According to r2SCAN meta-GGA, Mg incorporated on the Cd sublattice in CdIn2O4 in I4_1/amd (1 in 4) has a calculated largest E_g near the Fermi energy of 1.787 eV and a calculated electronic gap between occupied and empty levels of 1.787 eV.
According to PBEsol0, a neutral In monovacancy in ZnInF5 in C2/c (28-atom cell) has a calculated largest E_g near the Fermi energy of 4.502 eV, a calculated electronic gap between occupied and empty levels of 1.428 eV, a M_tot per cell of 1 μ_B and a maximum spin magnetic moment on a single atom of 0.603 μ_B.
According to rVV10, NbI5 in P2_1/c has a calculated largest E_g near the Fermi energy of 0.621 eV and a calculated electronic gap between occupied and empty levels of 0.621 eV. In the lab, NbI5 (phase not stated) shows a band gap of 1.0 eV.
At the HSE06 hybrid DFT level, a neutral As monovacancy (site 2 of 4) in Ga6NPAs4 in Cm (36-atom cell) shows a calculated largest E_g near the Fermi energy of 0.586 eV and a calculated electronic gap between occupied and empty levels of 0.000 eV.